Calculated properties

| Compound | Space group | Method | Remark | Elastic modulus C44 [GPa] | νH | Isotropic aggregate VP [km/s] | Polycrystalline transverse sound velocity [km/s] | θD^el [K] |
|---|---|---|---|---|---|---|---|---|
| hexagonal Rh₂B₃ | P6₃/mmc | MACE-MPA-0 (machine-learned potential) | doubtful: it relaxed to a cell whose proportions differ from the given one's by over 8% | 108.6 | 0.325 | 6.606 | 3.367 | 526.9 |